r²SCAN predicts that TaPtCu intermetallic in Imm2, orthorhombic has an elastic constant (C44) of 129 GPa, an elastic constant (C55) of 48.9 GPa and an elastic constant (C66) of 125 GPa.

r²SCAN+rVV10 gives La₄SiSbN in Cmcm, orthorhombic an elastic constant (C44) of 16.4 GPa, an elastic constant (C55) of 42.4 GPa and an elastic constant (C66) of 24.5 GPa.

r²SCAN predicts that NaScP₂S₆ in Fdd2, orthorhombic has an elastic constant (C44) of 14.5 GPa, an elastic constant (C55) of 5.0 GPa and an elastic constant (C66) of 12.4 GPa.

r²SCAN gives YScPdZn intermetallic in P4mm, tetragonal an elastic constant (C11) of 131 GPa, an elastic constant (C12) of 67.8 GPa, an elastic constant (C13) of 64.0 GPa, an elastic constant (C33) of 129 GPa, an elastic constant (C44) of 35.6 GPa and an elastic constant (C66) of 47.4 GPa.

r²SCAN+rVV10 gives SnGe₃S₄ in Pm, monoclinic an elastic constant (C46) of 2.1 GPa.

r²SCAN predicts that VCr₂Si₆ (vanadium chromium silicide) in C222, orthorhombic has an elastic constant (C11) of 417 GPa, an elastic constant (C12) of 63.3 GPa, an elastic constant (C13) of 101 GPa, an elastic constant (C22) of 433 GPa, an elastic constant (C23) of 96.6 GPa and an elastic constant (C33) of 460 GPa.

r²SCAN+U predicts that Mn₃Ti₃Sn₂O₁₆ (manganese titanium tin oxide) in Cm, monoclinic has an elastic constant (C11) of 269 GPa, an elastic constant (C12) of 88.9 GPa, an elastic constant (C13) of 84.3 GPa, an elastic constant (C22) of 284 GPa, an elastic constant (C23) of 82.0 GPa and an elastic constant (C33) of 194 GPa.

r²SCAN gives LaNi₄Si (lanthanum nickel silicide) in Cmmm, orthorhombic an elastic constant (C44) of 46.9 GPa, an elastic constant (C55) of 84.6 GPa and an elastic constant (C66) of 41.9 GPa.

r²SCAN predicts that V2NiGa in P4/mmm has an elastic constant (C11) of 177 GPa, an elastic constant (C12) of 178 GPa, an elastic constant (C13) of 112 GPa, an elastic constant (C33) of 254 GPa, an elastic constant (C44) of 113 GPa and an elastic constant (C66) of 103 GPa.

r²SCAN predicts that Sc3GeC in Pm-3m has an elastic constant (C11) of 259 GPa, an elastic constant (C12) of 37.7 GPa and an elastic constant (C44) of 79.8 GPa.

r²SCAN gives Ti5Rh6Zn in Immm an elastic constant (C44) of 67.1 GPa, an elastic constant (C55) of 98.7 GPa and an elastic constant (C66) of 73.8 GPa.

r²SCAN gives La₂MgIn intermetallic in P4/mmm, tetragonal an elastic constant (C11) of 85.4 GPa, an elastic constant (C12) of 3.4 GPa, an elastic constant (C13) of 37.8 GPa, an elastic constant (C33) of 53.8 GPa, an elastic constant (C44) of 38.2 GPa and an elastic constant (C66) of 8.7 GPa.

r²SCAN gives SrCuGaF₆ (strontium copper gallium fluoride) in C2, monoclinic an elastic constant (C11) of 115 GPa, an elastic constant (C12) of 56.8 GPa, an elastic constant (C13) of 54.2 GPa, an elastic constant (C22) of 70.0 GPa, an elastic constant (C23) of 39.8 GPa and an elastic constant (C33) of 70.1 GPa.

r²SCAN+U predicts that Sr2CoRuO6 in C2/m has an elastic constant (C44) of 62.8 GPa, an elastic constant (C55) of 89.9 GPa, an elastic constant (C66) of 65.6 GPa, an elastic constant (C15) of 2.6 GPa, an elastic constant (C25) of -5.3 GPa and an elastic constant (C35) of -1.9 GPa.

r²SCAN predicts that Lu₂CoGe₂ (lutetium cobalt germanide) in C2/m, monoclinic has an elastic constant (C44) of 68.1 GPa, an elastic constant (C55) of 67.9 GPa, an elastic constant (C66) of 65.9 GPa, an elastic constant (C15) of -4.0 GPa, an elastic constant (C25) of 9.8 GPa and an elastic constant (C35) of 5.9 GPa.

r²SCAN+rVV10 gives La₂InTe (lanthanum indium telluride) in Cmcm, orthorhombic an elastic constant (C44) of 17.2 GPa, an elastic constant (C55) of 61.9 GPa and an elastic constant (C66) of 18.7 GPa.